| crystal | space group | case | theory | remark | result |
|---|---|---|---|---|---|
| HfSnS2Se2 | P3m1 | Cl substituting for Se (site 2 of 4), 1 in 16 | r2SCAN+D3(BJ) | - | substitution energy -0.63 eV |
| Mg₆CoSn₂ intermetallic | P6̄2m | gold substitutional on magnesium (AuMg) (13-fold site), 1/18 substitution | PBEsol | - | substitution energy -0.24 eV |
| Ni₈Cu intermetallic | I4/mmm | - | r²SCAN | - | volume 10.6 Å³/atom |
| W₄Pt₅Cu intermetallic | P4/mmm | - | r2SCAN+SOC | doubtful: it includes the strain energy of another functional's geometry | energy of formation -0.18 eV/atom |
| 1T-SnSe₂ | P3̄m1 | sodium substitutional on tin (NaSn), 1/9 substitution | MACE-MPA-0 (machine-learned potential) | doubtful: it includes the strain energy of another functional's geometry | substitution energy 1.22 eV |
| lithium gold hydride (LiAuH₂) | R3̄m | (112̄0) facet, 11.0 Å thick | sX-LDA | - | electron affinity 3.70 eV |
| TaSn4Se10 | P-3m1 | neutral Se vacancy (site 5 of 5), 45-atom cell, from the pure elements | optB88-vdW | doubtful: it includes the strain energy of another functional's geometry | defect formation energy 0.97 eV |
| V₄MoIr₅ intermetallic | P4/mmm | (110) facet, 7.7 Å thick | PBEsol | - | work function 4.90 eV |
| TeS | P2₁2₁2₁ | neutral antisite sulfur on the tellurium sublattice (STe) (site 2 of 2), simulation box of 32 atoms | r2SCAN+D3(BJ) | - | mean outward shift of the defect site's first shell of neighbours -0.151 Å; largest shift of a host atom 0.185 Å |
| lanthanum palladium arsenide (La₂PdAs₂) | P6₃/mmc | neutral interstitial lanthanum (Laᵢ), 30-atom cell, μ_i = μ_i(pure element) | HSE06 | doubtful: it includes the strain energy of another functional's geometry | defect formation energy 2.22 eV |
| PtAuAg₂ intermetallic | R3̄m | (112̄0) facet, 4.2 Å thick | r²SCAN | - | mean distance to the nearest neighbour 2.766 Å; distance between the film's outermost nuclei 2.849 Å; shortest distance between two atoms 2.493 Å |
| zirconium iron arsenide (Zr₆FeAs₂) | P6̄2m | - | PET-OMat-S (machine-learned potential) | - | elastic constant C44 68.37 GPa; Poisson's ratio (Hill average) 0.282; longitudinal speed of sound in a polycrystal 5.232 km/s; transverse speed of sound in a polycrystal 2.881 km/s; elastic Debye temperature 355.5 K |
| rubidium sodium magnesium oxide (RbNaMgO₂) | C2/c | (001) facet, 6.9 Å thick | r2SCAN+D3(BJ) | - | surface energy 1.00 J/m2 |
| HfZrN2O | I4mm | - | MACE-MPA-0 (machine-learned potential) | - | volume 17.8 Å³/atom |
| SrMgSn intermetallic | Pnma | (100) facet, 8.1 Å thick | SCAN+rVV10 | - | ionization energy 4.11 eV |
| SnMoS3Se | C2/m | sheet, 1 layer | r²SCAN | - | density of states within about 0.2 eV of the Fermi level 0.341 states/eV per atom |